{"compound": "orthorhombic SnPtRuMg", "space_group": "Pmmm, no. 47", "method": "r2SCAN", "formation energy [eV atom⁻¹]": -0.5}
{"compound": "cubic Pd20Mg3Si6", "space_group": "Fm-3m, no. 225", "method": "r2SCAN", "interband imaginary permittivity ε″ at 0.5 eV": 84, "interband imaginary permittivity ε″ at 0.75 eV": 49, "interband imaginary permittivity ε″ at 1 eV": 46, "interband imaginary permittivity ε″ at 1.25 eV": 38, "interband imaginary permittivity ε″ at 1.5 eV": 25, "interband imaginary permittivity ε″ at 2 eV": 14}
{"compound": "tetragonal InY2Ca", "space_group": "P4/mmm, no. 123", "method": "r2SCAN", "interband imaginary permittivity ε″ at 3 eV": 7.3, "interband imaginary permittivity ε″ at 5 eV": 8.6}
{"compound": "monoclinic Sc4NSe2S", "space_group": "P2/m, no. 10", "method": "r2SCAN", "interband ε2 averaged over 800–2500 nm": 19}